DFT results

Formula; Symmetry; System; Functional; Result; experiment
VMo2S4; C2/m; -1.2% [001] uniaxial strain; DFT (PBEsol); "a-axis lattice constant 12.60 Å; b 3.152 Å; unit-cell parameter c 5.887 Å; density 5.771 g/cm3; avg. NN distance rNN 2.371 Å; minimum first-shell distance around S 2.366 Å"; -
Ta3N5; Cmcm; under +4.5% shear between [001] and [010]; DFT (r2SCAN); average electron effective mass 0.47 mₑ; -
Al2NP; R3m; -; sX-LDA; calculated VBM–CBM gap 0.00 eV; -
alpha-Fe; -; -; LDA (VWN); net spin moment 2.06 Bohr magnetons per atom; saturation moment per atom 2.22 μB (bulk)